DFT results

At the r2SCAN level, tetragonal Ti15InTl2O12Te6 in P4/mmm shows a mean surface energy of the equilibrium shape of 0.31 J/m², a share of the equilibrium shape on its main form of face of 72 %, a flatness of the equilibrium shape of 5.94, an elongation of the equilibrium shape of 1 and a formation energy of a 5 nm particle of -1.982 eV per atom. According to r2SCAN, Ir3Ge7 in Im-3m has a mean surface energy of the equilibrium shape of 0.94 J/m², a flatness of the equilibrium shape of 1, an elongation of the equilibrium shape of 1, a sphericity of the equilibrium shape of 0.95 and a formation energy of a 5 nm particle of -0.111 eV per atom. At the r2SCAN+rVV10 level, trigonal Ga2Li5C12 in P-3m1 shows a mean surface energy of the equilibrium shape of 0.50 J/m², a share of the equilibrium shape on its main form of face of 84 %, a flatness of the equilibrium shape of 9.76, an elongation of the equilibrium shape of 1 and a sphericity of the equilibrium shape of 0.44. At the PBEsol level, monoclinic bismuth sesquioxide shows a mean surface energy of the equilibrium shape of 0.40 J/m², a share of the equilibrium shape on its main form of face of 34 %, a flatness of the equilibrium shape of 1.06, an elongation of the equilibrium shape of 1.31, a sphericity of the equilibrium shape of 0.90 and a formation energy of a 5 nm particle of -1.200 eV per atom. At the r2SCAN+rVV10 level, tetragonal Ga4BaK2Si8Te24 in P422 shows a mean surface energy of the equilibrium shape of 0.27 J/m², a share of the equilibrium shape on its main form of face of 37 %, a flatness of the equilibrium shape of 1, an elongation of the equilibrium shape of 2.57, a sphericity of the equilibrium shape of 0.84 and a formation energy of a 5 nm particle of -0.281 eV per atom. At the PBEsol level, cubic Rh4VTiMg2 in Fd-3m shows a mean surface energy of the equilibrium shape of 1.95 J/m², a flatness of the equilibrium shape of 1, an elongation of the equilibrium shape of 1 and a formation energy of a 5 nm particle of -0.341 eV per atom. According to r2SCAN+rVV10, monoclinic Ba4Hf3O12 in C2/m has a mean surface energy of the equilibrium shape of 0.92 J/m², a share of the equilibrium shape on its main form of face of 52 %, a flatness of the equilibrium shape of 2.08, an elongation of the equilibrium shape of 1.01, a sphericity of the equilibrium shape of 0.79 and a formation energy of a 5 nm particle of -3.085 eV per atom. At the r2SCAN+rVV10 level, wurtzite indium monoantimonide shows a mean surface energy of the equilibrium shape of 0.53 J/m² and a flatness of the equilibrium shape of 1. According to r2SCAN, trigonal Al2PbSi2O8 in P-3 has a mean surface energy of the equilibrium shape of 0.70 J/m², a share of the equilibrium shape on its main form of face of 51 %, a flatness of the equilibrium shape of 2.06, an elongation of the equilibrium shape of 1, a sphericity of the equilibrium shape of 0.79 and a formation energy of a 5 nm particle of -2.803 eV per atom. According to r2SCAN, trigonal Cd4Ti4B7 in P-3m1 has a mean surface energy of the equilibrium shape of 0.64 J/m², a share of the equilibrium shape on its main form of face of 81 %, a flatness of the equilibrium shape of 8.76, an elongation of the equilibrium shape of 1 and a sphericity of the equilibrium shape of 0.48. At the r2SCAN+rVV10 level, cubic Ga7As5Se3 in P2_13 shows a mean surface energy of the equilibrium shape of 0.72 J/m², a share of the equilibrium shape on its main form of face of 99 %, a flatness of the equilibrium shape of 1, an elongation of the equilibrium shape of 1, a sphericity of the equilibrium shape of 0.91 and a formation energy of a 5 nm particle of -0.375 eV per atom. According to r2SCAN, hexagonal AgTmSi in P-62m (face: (0 0 1)) has a mean surface energy of the equilibrium shape of 1.42 J/m², a flatness of the equilibrium shape of 1.04, an elongation of the equilibrium shape of 1, a sphericity of the equilibrium shape of 0.95, a formation energy of a 5 nm particle of -0.425 eV per atom and a share of the equilibrium shape on {0001} of 0.0 %.